{"formula": "alpha-quartz silica", "case": "Au in an interstitial position, charge +1, atom: Si with 4 O at 1.59 to 1.69 Å, 2.9 Å from the defect", "xc": "PBEsol ΔSCF on r2SCAN geometries", "remark": "such values missed their lab check; the frozen core may make Si's shifts 10 to 20% too large", "change in silicon 2p binding energy from its perfect-crystal value [eV]": 1.25}